| Crystal | System | Theory | Remark | Result |
|---|---|---|---|---|
| bare, unpassivated ($\bar{1}$11) surface of the monoclinic polymorph of HfO$_{2}$ | C atom (bonded to 3 H and C; 2.2 Å above the adsorbate-free surface's top heavy atom; one of 2 alike) of intact adsorbed GaEt3, coverage 0.76 × 10¹⁴ cm⁻² | PBEsol ΔSCF on r2SCAN+rVV10 geometries | its lab check passed, but had no case like this | BE(C 1s) relative to E$_{vac}$ of the surface prior to adsorption (single-line experimental calibration) 289.27 eV |
| Si$_{3}$N$_{4}$ (amorphous, 4.3 NH$_{2}$ + 4.3 NH per nm²) | C atom (bonded to 2 H and 2 C; one of 2 alike) of intact adsorbed butanal, coverage 0.86 × 10¹⁴ cm⁻² | r2SCAN ΔSCF on r2SCAN+rVV10 geometries | its lab check passed, but had no case like this; one small patch, and a learned potential made the glass; the surface is metastable, as it has a lower form; at best metastable, as a reacted form is lower | BE(C 1s) relative to E$_{vac}$ of the surface prior to adsorption (single-line experimental calibration) 289.54 eV |
| amorphous SiO2 with 4.1 OH per nm² | C atom (in a molecule with no bond to the surface; bonded to 2 C and F; one of 2 alike) of intact adsorbed hexafluorobutadiene, coverage 0.69 per nm² | HSE06 ΔSCF on r2SCAN+rVV10 geometries | its lab check passed, but had no case like this; one small patch, and a learned potential made the glass; the surface is metastable, as it has a lower form | BE(C 1s) relative to E$_{vac}$ of the surface prior to adsorption (single-line experimental calibration) 293.56 eV |
| amorphous Al2O3 with 7.2 OH per nm² | C atom (in C2H2; bonded to H and C, and to O of the surface) of reacted C2H2 (turned into C2H3O (with OH from the slab, on Al)), coverage 0.90 per nm² | r2SCAN ΔSCF on r2SCAN+rVV10 geometries | one small patch, and a learned potential made the glass; the surface is metastable, as it has a lower form; other products may be lower | BE(C 1s) relative to E$_{vac}$ of the surface prior to adsorption (single-line experimental calibration) 290.97 eV |
| TiN(111) with a complete O monolayer at the would-be N positions and 1/3 ML of H bound to O | C atom (in C4HF5, which has no bond to the surface; bonded to 2 C and F) of reacted hexafluorobutadiene (split into C4HF5 (with H from the slab, with no bond to the surface) and HF (with H from the slab, with no bond to the surface)), coverage 1.08 × 10¹⁴ cm⁻² | PBEsol ΔSCF on r2SCAN+rVV10 geometries | its lab check passed, but had no case like this; an idealized termination; other products may be lower; a charge-transfer final state, so the main line may lie higher | BE(C 1s) relative to the Fermi edge with single-line experimental calibration 287.23 eV |
| bare Ru(0001) | C atom (bonded to 3 H and Si; C-Si 1.86 Å; one of 2 alike) of intact adsorbed SiHMe3, coverage 0.99 per nm² | PBEsol ΔSCF on r2SCAN+rVV10 geometries | its lab check passed, but had no case like this; at best metastable, as a reacted form is lower | BE(C 1s) relative to the Fermi edge with single-line experimental calibration 283.85 eV |
| (2×1)-reconstructed Si(100) surface with one Si–OH and one Si–H per dimer, all Si–OH on the same side of the row | C atom (bonded to H, 2 C and Mg; one of 10 alike) of intact adsorbed MgCp2, coverage 0.85 × 10¹⁴ cm⁻² | HSE06 ΔSCF on r2SCAN+rVV10 geometries | its lab check passed, but had no case like this | BE(C 1s) relative to E$_{vac}$ of the surface prior to adsorption (single-line experimental calibration) 288.26 eV |
| Mo(110), with half a layer of O in threefold hollows (2×1) | C atom (bonded to 3 H and C) of intact adsorbed EtCOOH, coverage 0.89 per nm² | RPBE ΔSCF on r2SCAN+rVV10 geometries | its lab check passed, but had no case like this | BE(C 1s) relative to the Fermi edge with single-line experimental calibration 285.31 eV |
| O-covered Ir(111) (0.25 ML, fcc sites, 2×2) | C atom (in C10H10Co2O4; bonded to O and Co, and to Ir of the surface) of reacted dicobalt hexacarbonyl tert-butylacetylene (split into C10H10Co2O4 (on Ir), CO (on Ir and O) and CO2 (with O from the slab, with no bond to the surface)), coverage 0.98 × 10¹⁴ cm⁻² | RPBE ΔSCF on r2SCAN+rVV10 geometries | its lab check passed, but had no case like this; other products may be lower | BE(C 1s) relative to the Fermi edge with single-line experimental calibration 285.53 eV |
| bare RuAl(110) | C atom (in C5MoO5; bonded to O and Mo, and to 2 Ru of the surface; one of 2 alike) of reacted Mo(CO)6 (split into C5MoO5 (on Al and Ru) and CO (on Al and Ru)), coverage 1.00 per nm² | r2SCAN ΔSCF on r2SCAN+rVV10 geometries | its lab check passed, but had no case like this; other products may be lower | BE(C 1s) relative to the Fermi edge with single-line experimental calibration 285.23 eV |
| gaseous triphenylbismuth (BiPh3) | C atom (bonded to H and 2 C; the highest in binding energy of 3 such; one of 3 alike), one molecule in free space | PBEsol ΔSCF on r2SCAN+rVV10 geometries | its lab check passed, but lacked some of these elements | vacuum-referenced C 1s core-level binding energy calibrated against one experimental peak 289.99 eV; E$_{B}$(C 1s) − E$_{B}$(C 1s of C bonded to 4 H in gas-phase CH$_{4}$) -0.85 eV |
| H:Si$_{0.5}$Ge$_{0.5}$(100)-(2×1) with both atoms of every dimer singly H-terminated | C atom (in C5H11O2; bonded to 3 H and C; one of 3 alike) of reacted tBuCOOH (turned into C5H11O2 (with H from the slab, on Si)), coverage 0.82 × 10¹⁴ cm⁻² | r2SCAN ΔSCF on r2SCAN+rVV10 geometries | one random arrangement of the alloy; other products may be lower | BE(C 1s) relative to E$_{vac}$ of the surface prior to adsorption (single-line experimental calibration) 289.72 eV |
| TaN(100) (cubic, clean, distorted) | C atom (in C2H6N; bonded to 3 H and N; one of 2 alike) of reacted SiMe3(NMe2) (split into C3H9Si (on N) and C2H6N (on Ta)), coverage 0.65 × 10¹⁴ cm⁻² | RPBE ΔSCF on r2SCAN+rVV10 geometries | its lab check passed, but had no case like this; the thin slab distorts; the surface is metastable, as it has a lower form; the slab is probably too thin, so it may be 0.4 eV off; other products may be lower | BE(C 1s) relative to the Fermi edge with single-line experimental calibration 285.89 eV |
| gaseous tetrakis(diethylamido)titanium (Ti(NEt2)4) | C atom (bonded to 3 H and C; one of 8 alike), isolated molecule | r2SCAN ΔSCF on r2SCAN+rVV10 geometries | - | vacuum-referenced C 1s core-level binding energy calibrated against one experimental peak 289.94 eV; E$_{B}$(C 1s) − E$_{B}$(C 1s of C bonded to 4 H in gas-phase CH$_{4}$) -0.90 eV; initial-state part of BE(C 1s) − BE(1s of C bonded to 4 H in CH$_{4}$ gas) 0.10 eV; screening contribution to the C 1s binding energy shift with respect to C bound to 4 H atoms in gaseous CH$_{4}$ -1.00 eV |
| bare (111)-oriented rhodium surface | C atom (bonded to 3 H and B, and to Rh of the surface; one of 3 alike) of intact adsorbed BMe3, coverage 1.01 × 10¹⁴ cm⁻² | r2SCAN ΔSCF on r2SCAN+rVV10 geometries | its lab check passed, but had no case like this | BE(C 1s) relative to the Fermi edge with single-line experimental calibration 283.60 eV |
| gaseous tetraethyltin (SnEt4) | C atom (bonded to 3 H and C; one of 4 alike), isolated molecule | RPBE ΔSCF on r2SCAN+rVV10 geometries | - | vacuum-referenced C 1s core-level binding energy calibrated against one experimental peak 290.30 eV; E$_{B}$(C 1s) − E$_{B}$(C 1s of C bonded to 4 H in gas-phase CH$_{4}$) -0.54 eV |
| gaseous triethoxyarsine (As(OEt)3) | C atom (bonded to 3 H and C; one of 3 alike), one molecule in free space | PBEsol ΔSCF on r2SCAN+rVV10 geometries | its lab check passed, but lacked some of these elements | vacuum-referenced C 1s core-level binding energy calibrated against one experimental peak 290.59 eV; E$_{B}$(C 1s) − E$_{B}$(C 1s of C bonded to 4 H in gas-phase CH$_{4}$) -0.25 eV |
| hydroxylated wurtzite ZnO(0001) (5.6 bridging OH/nm²) | C atom (in CH4InO; bonded to 3 H and In) of the adsorbed product of the step O-InMe2* + H2O → O-InMe(OH)* + CH4 (earlier: InMe3 binds at O-H and loses Me as CH4), coverage 0.92 × 10¹⁴ cm⁻² | PBEsol ΔSCF on r2SCAN+rVV10 geometries | its lab check passed, but had no case like this; the slab has an unscreened polarization field; the slab's own field lowers the top's lines by roughly 0.2 eV against the substrate's; the product may have lower forms | BE(C 1s) relative to E$_{vac}$ of the surface prior to adsorption (single-line experimental calibration) 287.78 eV |
| bare C54-TiSi2(001) | C atom (bonded to O, and to 2 Si and Ti of the surface) of intact adsorbed CO, coverage 0.64 per nm² | RPBE ΔSCF on r2SCAN+rVV10 geometries | its lab check passed, but had no case like this; the thin slab distorts; the surface is metastable, as it has a lower form | BE(C 1s) relative to the Fermi edge with single-line experimental calibration 284.01 eV |
| clean NiAl(110) slab | C atom (in C5CrO5; bonded to O and Cr; one of 4 alike) of reacted Cr(CO)6 (split into C5CrO5 (on Al and Ni) and CO (on Ni)), coverage 1.08 × 10¹⁴ cm⁻² | PBEsol ΔSCF on r2SCAN+rVV10 geometries | its lab check passed, but had no case like this; other products may be lower | BE(C 1s) relative to the Fermi edge with single-line experimental calibration 285.76 eV |
| gaseous isobutene | C atom (bonded to 3 H and C; one of 2 alike), one molecule in free space | PBEsol ΔSCF on r2SCAN+rVV10 geometries | - | vacuum-referenced C 1s core-level binding energy calibrated against one experimental peak 290.72 eV; E$_{B}$(C 1s) − E$_{B}$(C 1s of C bonded to 4 H in gas-phase CH$_{4}$) -0.12 eV |
| bare (110)-oriented tungsten surface | C atom (bonded to 3 H and C) of intact adsorbed EtCOOH, coverage 0.88 × 10¹⁴ cm⁻² | r2SCAN ΔSCF on r2SCAN+rVV10 geometries | its lab check passed, but had no case like this | BE(C 1s) relative to the Fermi edge with single-line experimental calibration 284.58 eV |
| gaseous dicarbonyl(cyclopentadienyl)(ethyl)ruthenium (RuCpEt(CO)2) | C atom (bonded to H, 2 C and Ru; one of 5 alike), one molecule in free space | PBEsol ΔSCF on r2SCAN+rVV10 geometries | its lab check passed, but lacked some of these elements | vacuum-referenced C 1s core-level binding energy calibrated against one experimental peak 290.87 eV; E$_{B}$(C 1s) − E$_{B}$(C 1s of C bonded to 4 H in gas-phase CH$_{4}$) 0.03 eV |
| gaseous benzaldehyde | C atom (bonded to 3 C), one molecule in free space | RPBE ΔSCF on r2SCAN+rVV10 geometries | - | vacuum-referenced C 1s core-level binding energy calibrated against one experimental peak 290.66 eV; E$_{B}$(C 1s) − E$_{B}$(C 1s of C bonded to 4 H in gas-phase CH$_{4}$) -0.18 eV |
| gaseous tetrakis(ethylmethylamido)tin (Sn(NEtMe)4) | C atom (bonded to 3 H and N; one of 4 alike), one molecule in free space | PBEsol ΔSCF on r2SCAN+rVV10 geometries | - | vacuum-referenced C 1s core-level binding energy calibrated against one experimental peak 290.82 eV; E$_{B}$(C 1s) − E$_{B}$(C 1s of C bonded to 4 H in gas-phase CH$_{4}$) -0.02 eV |
| bare non-crystalline InGaZnO$_{4}$ | C atom (in C2H6Al; bonded to 3 H and Al) of reacted AlMe3 (split into C2H6Al (on O and Zn) and CH3 (on In)), coverage 0.86 × 10¹⁴ cm⁻² | PBEsol ΔSCF on r2SCAN+rVV10 geometries | its lab check passed, but had no case like this; one small patch, and a learned potential made the glass; other products may be lower | BE(C 1s) relative to E$_{vac}$ of the surface prior to adsorption (single-line experimental calibration) 289.11 eV |
| gaseous triisobutylaluminium (Al(iBu)3) | C atom (bonded to 3 H and C; one of 6 alike), one molecule in free space | r2SCAN ΔSCF on r2SCAN+rVV10 geometries | its lab check passed, but lacked some of these elements | vacuum-referenced C 1s core-level binding energy calibrated against one experimental peak 290.12 eV; E$_{B}$(C 1s) − E$_{B}$(C 1s of C bonded to 4 H in gas-phase CH$_{4}$) -0.73 eV; initial-state part of BE(C 1s) − BE(1s of C bonded to 4 H in CH$_{4}$ gas) 0.08 eV; screening contribution to the C 1s binding energy shift with respect to C bound to 4 H atoms in gaseous CH$_{4}$ -0.81 eV |
| clean MgO(100) slab | C atom (bonded to 3 H and Al; one of 2 alike) of intact adsorbed AlMe3, coverage 0.71 × 10¹⁴ cm⁻² | PBEsol ΔSCF on r2SCAN+rVV10 geometries | its lab check passed, but had no case like this | BE(C 1s) relative to E$_{vac}$ of the surface prior to adsorption (single-line experimental calibration) 287.88 eV |
| clean anatase TiO$_{2}$(101) | C atom (in C3H9Si; bonded to 3 H and Si; one of 3 alike) of reacted SiMe3Cl (split into C3H9Si (on O) and Cl (on Ti)), coverage 0.86 × 10¹⁴ cm⁻² | HSE06 ΔSCF on r2SCAN+rVV10 geometries | its lab check passed, but had no case like this; other products may be lower | BE(C 1s) relative to E$_{vac}$ of the surface prior to adsorption (single-line experimental calibration) 289.37 eV |
| gaseous tris(dimethylamido)(isopropyl)tin (Sn(iPr)(NMe2)3) | C atom (bonded to H, 2 C and Sn), one molecule in free space | RPBE ΔSCF on r2SCAN+rVV10 geometries | - | vacuum-referenced C 1s core-level binding energy calibrated against one experimental peak 289.89 eV; E$_{B}$(C 1s) − E$_{B}$(C 1s of C bonded to 4 H in gas-phase CH$_{4}$) -0.95 eV |
| ($\bar{1}$11)-oriented monoclinic ZrO$_{2}$ after surface hydroxylation (4.5 × 10¹⁴ OH/cm² in bridging sites) | C atom (in C12H33HfN4; bonded to 3 H and N; one of 4 alike) of reacted Hf(NEtMe)4 (turned into C12H33HfN4 (with H from the slab, on O and Zr)), coverage 0.75 × 10¹⁴ cm⁻² | r2SCAN ΔSCF on r2SCAN+rVV10 geometries | its lab check passed, but had no case like this; other products may be lower | BE(C 1s) relative to E$_{vac}$ of the surface prior to adsorption (single-line experimental calibration) 290.24 eV |
| zinc-blende ZnS(110), with one H2S for each top Zn, a third of them split into SH and H | C atom (in C6H18HfN3; bonded to 3 H and N; one of 6 alike) of the adsorbed product of the step S-H* + Hf(NMe2)4 → S-Hf(NMe2)3* + HNMe2, coverage 0.82 × 10¹⁴ cm⁻² | PBEsol ΔSCF on r2SCAN+rVV10 geometries | its lab check passed, but had no case like this; the surface is metastable, as it has a lower form; the product may have lower forms | BE(C 1s) relative to E$_{vac}$ of the surface prior to adsorption (single-line experimental calibration) 290.21 eV |